Calculated properties

r²SCAN gives Mg3BN3 (magnesium boron nitride) (P63/mmc) (+3% uniaxial deformation along [1-100]) a mean strain normal to the load axis of -0.876 %.

PET-MAD-S 1.6 (machine-learned potential) predicts that PdCa2Ge (Amm2) has a K0 of 48 GPa.

r2SCAN+D3(BJ)-ATM gives Zr3TiN4 (Pmm2) a mean atomic volume of 11.4 Å³ per atom.

PET-MAD-S 1.6 (machine-learned potential) gives CdMgSi2As4 (I-4) a mean atomic volume of 23.7 Å³ per atom.

r²SCAN gives PbSrBr4 (P4/mmm) (remark: doubtful) a mh* (harmonic average over directions) of 0.990 m0.

HSE predicts that Ga3BP3Sb (P3m1) has a mean atomic volume of 20.0 Å³ per atom.

r²SCAN gives Ga2Ir2Sc (I4/mmm) (in the LaIr2Ga2 lattice) (remark: without LO-TO splitting) a highest optical phonon frequency at Γ of 231 cm⁻¹.

optB88-vdW gives Ta4AsP7 (P1) (remark: doubtful: it includes the strain energy of another functional's geometry) an enthalpy of mixing ΔH_mix from the C2/m end members TaP2 and TaAs2 of 8.511 meV per atom.

r²SCAN gives ZnMg3Te4 (P-43m) (under biaxial strain of +4.5% in the (111) plane) a static relative permittivity of 8.8.

HSE gives ZnHg2CdTe4 (P-4m2) (under biaxial strain of +1% in the (110) plane) a calculated band gap of 0.68 eV.

PET-OMat-S (machine-learned potential) predicts that Cu2Pt6CaSr3 (R3m) has a VRH shear modulus G of 44.81 GPa, a VRH Young's modulus of 117.4 GPa, a frequency of the highest optical mode at Γ in the computed cell of 202.3 cm⁻¹, an enthalpy of mixing ΔH_mix from the R-3m end members Ca2Pt3Cu and Sr2Pt3Cu of 4.643 meV per atom, a Poisson's ratio (Hill) of 0.310 and a polycrystalline P-wave velocity of 3.789 km s⁻¹.

GGA-PBEsol predicts that Pt9TiHf2 (P-3m1) has a lowest zone-center optical phonon frequency (negative if imaginary) of 72.42 cm⁻¹.